Calculated properties

C26H36Al2Cl6N2 (P-1) by r2SCAN+rVV10 → 2p orbital population per C atom (occupied states) 3.0, occupied C 2p band centre relative to the VBM -4.22 eV, 3p orbital population per Cl atom (occupied states) 5.5, occupied Cl 3p band centre relative to the VBM -2.15 eV
C11H9F3N2O3 (P-1) by r2SCAN+rVV10 → 2p orbital population per N atom (occupied states) 2.8, occupied N 2p band centre relative to the VBM -4.40 eV, 2p orbital population per F atom (occupied states) 5.2, occupied F 2p band centre relative to the VBM -5.60 eV
BaPd2Ga2 (I4/mmm) by DFT (r2SCAN) → 4p orbital population per Ga atom (occupied states) 2.2, centroid of the occupied Ga 4p PDOS (EF = 0) -2.44 eV
LaCo2Al9 (P6/mmm) by DFT (r2SCAN) → 3p orbital population per Al atom (occupied states) 2.2, centroid of the occupied Al 3p PDOS (EF = 0) -4.09 eV